Calculated properties

An O atom (bonded to 3 In and 1 Ga at 1.90 to 2.27 Å) in amorphous phase of InGaZnO4 (3 K/ps quench) (pristine, quenched model 3) was studied in r²SCAN (remark: such values missed their lab check; a learned potential made the glass), where its electric quadrupole coupling constant C_Q of the O-17 nucleus equals -2.87 MHz and its EFG tensor asymmetry equals 0.57.